## Y3GaSe2 in Immm
PET-OMAD-S (machine-learned potential) results
bulk modulus: 70 GPa

## Ca2CdI6 in P-31m
PET-OMat-S+D3(BJ) (machine-learned potential) results
bulk modulus: 15 GPa